1. aluminum nitride (AlN), aluminum-site hafnium neighboring aluminum-site hafnium, charge +1, spin 1/2, about Cs symmetry, nucleus: Al with 4 N at 1.86 to 1.90 Å, 3.15 Å from the atom with the most spin, mean of 2 alike: PBEsol on HSE06 geometries e²qQ/h of ²⁷Al -3.61 MHz, ∫(ρ↑ − ρ↓) dV over the atom's Voronoi cell 0.005 electrons